Simulation summary

When C on Si's site next to a vacancy of N in β-Si3N4 (P63/m) (on the N site with 3 Si neighbours at a mean 1.74 Å, net spin 0 μB at charge -1 and 1 μB at charge -2, in a metastable form at charge -1) is calculated with r2SCAN + one-dimensional multiphonon theory with HSE06 coupling (remark: other routes probably dominate; such values missed their lab check badly, and real capture can be far faster), the direct MPE hole capture cross section at 300 K (initial charge -2) is 3.8e-24 cm².
We ran DD-r2SCAN + one-dimensional multiphonon theory with HSE06 coupling on a hydrogen–scandium defect pair (H_i–Sc_Hf) in ordered Hf0.5Zr0.5O2 (Pc) (spin-polarized, total moment 1 μB at charge state +1 and 0 μB at charge state 0, not the lowest-energy structure but a metastable one at charge state +1) (remark: the host also self-traps holes; from an extrapolated curve; such values missed their lab check badly, and real capture can be far faster) and found that its direct MPE hole capture cross section at 300 K (initial charge 0) is 1.5e-14 cm².